Crystal	Space group	Case	Method	Computed VBM–CBM gap [eV]
CaZrC4	P-1, No. 2	biaxially strained by +3.6% in the (001) plane, cell otherwise fixed	LDA	0.0
In2AlN2As	P3m1	-	PBE+D3	0.0